formula, system, method, remark, result
"dehydrated amorphous SiO2 with strained, exposed Si sites and 1.4 free OH/nm²", "O atom (bonded to H and C, and to Si of the surface) of intact adsorbed EtOH, adsorbed at a surface density of 0.69 × 10¹⁴ per cm²", PBEsol ΔSCF on r²SCAN+rVV10 geometries, "its lab check passed, but had no case like this; one small patch, and a learned potential made the glass; the surface is metastable, as it has a lower form", "O 1s core ionization energy (relative to the vacuum level of the surface with no adsorbate, calibrated using one experimental peak) 541.16 eV; O 1s chemical shift referenced to the substrate's own O 1s line 2.98 eV"
amorphous-phase InGaZnO4, metal with the most spin at an O vacancy (charge +1), HSE06 on r²SCAN geometries, not checked against measurements; a learned potential made the glass; this method's Ga and In couplings were 30 to 70% too small in two measured radicals; the isotropic part lacks core polarization; such forms are almost never the stable ones; most sites may ionize in a larger cell; some sites ionize in HSE06, "isotropic ¹¹⁵In hyperfine coupling (mean over 24 sites where that is In) 3191 MHz; isotropic hyperfine coupling constant (hfcc) of indium-115, minimum for the 24 sites in which that atom is indium 1150 MHz; maximum ¹¹⁵In a_iso across the 24 sites where that metal is indium 5236 MHz; scatter (1σ) of the isotropic ¹¹⁵In hyperfine coupling (over 24 sites where that is In) 1141 MHz; isotropic ¹¹⁵In hyperfine coupling (mean over the 16 sites where it's bonded to 4 O) 3532 MHz; isotropic ¹¹⁵In hyperfine coupling (mean over the 8 sites where it's bonded to 5 O) 2509 MHz"